Calculated properties

## H2PO4⁻-mediated Ga–O bond scission in the Ga2O3 model cluster Ga(OH)2(H2O)-OGa(OH)2(H2O) in water, 3 additional explicit waters, etchant concentration 1 mol/L, via initial coordination of the entering group to the metal
ωB97M-V/SMD//B3LYP-D4 results
remark: this method missed its lab check; the metal has fewer neighbors than in many solids, so may react far more easily than its film; the metal may hold too few waters; ωB97M-V's barriers on metals are below measured ones; forms with a further bridge, which can be much lower, were left out
Gibbs free energy barrier at 25 °C (largest rise from the reactants or any preceding minimum): 22.2 kJ/mol
log10(k_Eyring/s⁻¹) per bond at 25 °C with 1 mol/L etchant: 8.9

## amorphous In-Ga-Zn oxide (In:Ga:Zn = 3:1:2), O atom (neighbours Zn at 1.92 Å (which has 4 O), Zn at 1.97 Å (4 O), Zn at 2.06 Å (5 O), In at 2.14 Å (5 O)), defect-free, quenched sample 3
DFT-r2SCAN results
remark: not checked against measurements; a learned potential made the glass
initial-state O 1s binding energy relative to the average for oxygen in the defect-free film: -0.37 eV

## elementary step CHNH2* → CHNH* + H* on the Ni-terminated (100) surface of δ-Ni2Si (axes b < a < c)
rev-vdW-DF2 results
d_TS(N-H), breaking bond: 1.37 Å
TS imaginary mode frequency with a frozen slab (absolute value): 1209 cm^-1
q_Bader(ads) at the TS: -0.18 e
ZPE(TS) − ZPE(reactant state): -0.19 eV

## amorphous In-Ga-Zn-O (In:Ga:Zn = 1:3:6), O atom (bonded to 3 Zn at 1.89 to 1.92 Å), pristine structure from quench run 3
HSE06 on r²SCAN geometries results
remark: such values missed their lab check; a learned potential made the glass
¹⁷O quadrupolar coupling constant C_Q: 3.04 MHz

## KAu4Sn6 (Fddd), relaxed using the r2SCAN functional, a the shortest axis and c the longest
r²SCAN + spin-orbit coupling results
ballistic conductance per unit area across the (001) plane: 0.149 ×10¹⁵ S/m²
ballistic conductance per unit area across the (100) plane: 0.298 ×10¹⁵ S/m²
ballistic conductance per unit area across the (010) plane: 0.299 ×10¹⁵ S/m²
ballistic conductance per unit area across the (110) plane: 0.304 ×10¹⁵ S/m²
ballistic conductance per unit area across the (101) plane: 0.287 ×10¹⁵ S/m²
ballistic conductance per unit area across the (011) plane: 0.287 ×10¹⁵ S/m²

## gaseous SnMe(OMe)3⁻, doublet, anion of: trimethoxo(methyl)tin
ωB97X-D3(BJ) results
maximum O-Sn-O angle: 171 deg

## BuOH adsorbed on bare θ-TaN(0001), ending in Ta, not dissociated, surface concentration 1.12E14 cm-2
vdW-DF2 results
remark: the same calculation in r2SCAN+rVV10 missed its lab check; the surface is metastable, as it has a lower form; at best metastable, as a reacted form is lower in r2SCAN+rVV10
adsorption energy (negative if bound): -0.97 eV

## rutile TiO2 with 2 Ti replaced by Ce in a supercell of 8 formula units, one SQS supercell relaxed to zero stress, P1 symmetry
DD-PBE0 on r²SCAN+rVV10 geometries results
remark: not checked against measurements; the rutile cell is partly reconstructed
calculated E_g: 2.94 eV

## first-order saddle point on the gas-phase ligand-exchange pathway from BBr3 + AlCl3 to BBr2Cl + AlBrCl2, S = 0 pathway, step 2 of 2
ωB97X-D3(BJ) results
unsigned imaginary frequency ν_i: 127 cm^-1
q_Hirshfeld (first reactant fragment): -0.02 e

## O-vacancy defect near the interface between SiO2 and Si(111), within a-SiO2, 1.0 Å beyond interface 2, first shell of 2 Si
HISS results
remark: one site in one model; one charge is only metastable; the same calculation in HSE06 missed its lab check
trap energy E_T − E_V for the +1/0 transition, referenced to the Si valence band: -1.94 eV

## the reaction CH3CH* + O* → CH3C* + OH* on Ru(0001)
rev-vdW-DF2 results
d_TS(C-H), breaking bond: 1.50 Å
d(H–O) at the transition state for the incipient bond: 1.38 Å
TS imaginary mode frequency with a frozen slab (absolute value): 1445 cm^-1
q_Bader(ads) at the TS: -1.02 e
ZPE(TS) − ZPE(reactant state): -0.10 eV

## hydroxylated monoclinic HfO2 (001) slab, 7.6 bridging OH per nm², 0.9 OH per nm² replaced by Cl, reaction OH(surface) + HCl(g) → Cl(surface) + H2O(g), in-plane supercell area: 1.05 nm2
r²SCAN+rVV10 results
remark: not checked against measurements
average reaction energy from zero to this coverage: 0.08 eV

## a-InGaZnO4 at a low density of 4.75 g/cm³, Ga atom (neighbours O at 1.83, 1.88 and 1.93 Å; H at 1.53 Å; nearest metal In at 2.99 Å; 1.53 Å from the defect) at an O vacancy holding two H (charge 0; as two H on metals; the missing O was bonded to 1 In, 1 Ga and 1 Zn; nearest metals Ga at 2.0 Å, Zn at 2.2 Å, In at 2.2 Å, Ga at 3.0 Å and Zn at 3.7 Å)
r²SCAN ΔSCF results
remark: not checked against measurements; a learned potential made the glass
Ga 2p XPS binding energy shift vs. the mean over Ga atoms in the defect-free film: -0.13 eV

## amorphous TiO2 with 4.1 OH per nm², reaction C2H5O* + H2 → EtOH + H* at a full inhibitor layer of ethanol (bound by EtOH + OH* → C2H5O* + H2O; 4.1 per nm²), 1.46 nm² cell
r²SCAN+rVV10 results
remark: this method missed its lab check on layers' densities and losses; one patch of a glass that a learned potential made
activation barrier relative to the adsorbed state: 1.35 eV
TS energy relative to separated reactants: 1.26 eV
reaction energy to the adsorbed products, relative to the separated reactants: 1.05 eV
ΔE, separated reactants → separated products: 1.56 eV
by-product desorption energy: 0.51 eV

## hydroxylated α-Al2O3(1-102), with 4.1 terminal OH and 4.1 bridging OH per nm², recoil ejection of OH from the surface, OH launched as a whole along the outward normal, its O having 1 bond to surface Al and lying 0.75 Å below the outermost atom, 1.22 nm² surface cell, T = 0 K
r²SCAN molecular dynamics results
remark: not checked against measurements; the fragment may still share charge with the slab where its flight was stopped; the threshold for a recoil of one of its atoms alone could be quite different
threshold recoil energy E_th: 6.94 eV
ratio of the recoil energy threshold to the removal energy with atoms held fixed: 1.12

## 3C-SiC (F-43m), Gd on C's site, charge +3, Gd relaxed off the site, no free-carrier scattering, 1e20 defects/cm³
HSE06 (partly with r²SCAN force constants) + T-matrix and Boltzmann transport results
remark: the same calculation in r2SCAN missed its lab check on dopants that give free carriers; may not be converged in the phonon mesh; from a small supercell, whose images affect the defect strongly
κ_L (300 K, defect mass perturbation only): 180 W/mK

## gas-phase reaction PMe2(OiPr) → PMe2 + OiPr
ωB97M-V//PBE0-D3(BJ) results
remark: not checked against measurements
ΔH_diss(298 K) of the bond: 362.6 kJ/mol
Gibbs free energy of reaction at 298 K and 1 bar: 308 kJ/mol
Gibbs free energy of reaction at 500 K and 1 bar: 269 kJ/mol
Gibbs free energy of reaction at 700 K and 1 bar: 231 kJ/mol

## bare W(110) slab, C atom (in C8H13Pt; bonded to 3 H and Pt) of reacted Pt(MeCp)Me3 (split into C8H13Pt (on W) and CH3 (on W)), adsorbate coverage of 0.88 per nm²
r²SCAN ΔSCF on r²SCAN+rVV10 geometries results
remark: its lab check passed, but had no case like this; other products may be lower
BE(C 1s) relative to the Fermi edge with single-line experimental calibration: 283.24 eV

## hydroxylated wurtzite ZnO(0001) with 5.6 bridging OH per nm², after replacing 5.5 OH per nm² by F, in-plane supercell area: 1.08 nm2
r²SCAN+rVV10 results
remark: the polar slab has an unscreened field
surface-modification-induced change in vacuum level relative to the electrostatic potential at the slab center: 2.59 eV

## Si(111) surface with each topmost Si atom bonded to one H atom, etch step (*Si)3Si• + Br2(g) → (*Si)3SiBr + Br(g) (the dangling bond taking Br from Br2), lateral cell size: 1.15 nm²
rev-vdW-DF2//r²SCAN+rVV10 results
remark: not checked against measurements; without the halogen atom's spin-orbit coupling
E(separated products) − E(separated reactants): -1.35 eV
energy of reaction from infinitely separated reactants to surface-bound products prior to desorption: -1.94 eV

## gas-phase electron-impact dissociative ionization Si(SiH3)F3 + e⁻ → SiH3⁺ + SiF3 + 2e⁻
r²SCAN-D4//ωB97X-D3(BJ) results
remark: not checked against measurements
E_th (thermochemical, 0 K): 11.62 eV

## buckhornite (Pb2BiAuTe2S3), r2SCAN-optimized geometry with lattice parameters a < c < b
r²SCAN + Boltzmann transport with a constant mean free path results
remark: this method missed its lab check; without dispersion, so weakly bound layers or chains may lie too far apart; the bands' parts of the mean Hall coefficient nearly cancel, so unequal scattering could change even its sign; so anisotropic that a polycrystal's value can lie far from the mean; numerically unsure, as it hardly conducts in one direction
initial slope dρ_H/dB of the ordinary Hall resistivity for B ∥ a at 295 K (negative if electron-like): 3.46 ×10⁻¹⁰ m³/C
ordinary Hall effect (OHE) coefficient in a weak b-axis magnetic field at 295 K (negative for electrons): 17.4 ×10⁻¹⁰ m³/C
low-field ordinary Hall coeff. (295 K, B ∥ c, n-type negative): -22.4 ×10⁻¹⁰ m³/C
directionally averaged low-field Hall coefficient R_0 at T = 295 K: -0.503 ×10⁻¹⁰ m³/C

## Mo–ring bond cleavage in adsorbed Mo(cyclo[C(CHCH3)CHCHCHCH]) on Mo(110), giving Mo* and cyclo[C(CHCH3)CHCHCHCH]*
RPBE//rev-vdW-DF2 results
remark: the barrier may be far too high, as the path may not begin at the reactant's lowest pose
energy barrier for the surface reaction from the adsorbed initial state: 0.14 eV

## electron-attachment-induced fragmentation of vapor-phase CH2I into CHI⁻ and neutral H
B2GP-PLYP-D3(BJ)//ωB97X-D3(BJ) results
remark: not checked against measurements
E_th (thermochemical, 0 K): 2.73 eV

## S/2H-WS2 (adatom on a free-standing monolayer, ε_xx = ε_yy = +2%)
rev-vdW-DF2 results
remark: not checked against measurements
binding energy of the free neutral atom to the sheet (positive if bound): 1.99 eV

## bare TiN(100) slab, reaction Ru(tmm)(CO)3 → Ru(tmm)(CO)2* + CO* (Ru(tmm)(CO)3 = tricarbonyl(trimethylenemethane)ruthenium) at a full inhibitor layer of benzotriazole (bound by benzotriazole → C6H4N3* + ½ H2; 5.0 per nm²), 1.78 nm² supercell, gas pressure 10 Pa
transition-state theory on r²SCAN+rVV10 results
remark: not checked against measurements; a surface atom is drawn up, over an unknown barrier; from a constrained structure, not a true saddle; its electronic state is in doubt; the final products' energy is unknown; with estimated vibrations
log₁₀ of the net reaction rate per surface site (s⁻¹) at 150 °C, side reactions ignored: -69.2
log₁₀ of the net reaction rate per surface site (s⁻¹) at 250 °C, side reactions ignored: -56.5
log₁₀ of the net reaction rate per surface site (s⁻¹) at 350 °C, side reactions ignored: -47.7

## gaseous ScCl2(OiPr), name: dichloro(isopropoxo)scandium
ωB97M-V//ωB97X-D3(BJ) results
remark: not checked against measurements
vertical IE: 10.53 eV
adiabatic IE: 9.70 eV
VEA: 0.94 eV
AEA: 1.24 eV
first VDE of the corresponding monoanion: 1.48 eV

## Hf0.5Zr0.5O2 (polar orthorhombic Pca2₁) doped with Y on 6.25% of the cation sublattice and charge-balanced by vacancies on 1.56% of O sites, no applied stress, one quasirandom Hf15Zr15Y2O63 supercell, lowest-energy route found for polarity inversion of 32 f.u., path unconstrained
HSE06 on r²SCAN+rVV10 geometries results
remark: not checked against measurements
ferroelectric switching barrier: 39.0 meV per formula unit

## ordered Hf0.5Zr0.5O2 (Pc), zirconium monovacancy (V_{Zr}), spin magnetic moments of 0 and 1 μB in charge states 0 and -1, respectively
HISS results
remark: the same atoms are lower as another defect; a lower electronic state was found; one vibration describes it poorly; from an extrapolated curve; such barriers missed their lab check, and real ones can be far lower
height of the crossing point above the initial-state minimum in the configuration coordinate diagram, electron capture at q = 0: 0.05 eV
Marcus-theory energy barrier to electron capture, initial charge 0: 0.01 eV

## atomic H adsorbed on Ge(110), with one H on each top Ge atom, 0.74 adsorbates per nm²
RPBE-D3//r²SCAN+rVV10 results
remark: not checked against measurements; at best metastable, as a reacted form is lower in r2SCAN+rVV10; a bond of the surface opens
adsorption energy (negative if bound): -1.11 eV
ΔE_ads relative to ½ H2(g): 1.18 eV

## Ca/Ta co-substituted Pca2₁ ZrO2 (Ca on 3.12% of cation sites, Ta on 6.25% of cation sites), mechanically free, single Zr29Ta2CaO64 SQS, monodomain, long axis as 1, polarization as 3, sign of P taken from the fluorite reference
DFT-HSE06 results
remark: not checked against measurements
C44: 88 GPa
C55: 80 GPa
C66: 120 GPa

## gaseous SbHMe⁺, cation of: hydrido(methyl)antimony
ωB97M-V//ωB97X-D3(BJ) results
ground-state multiplicity: 1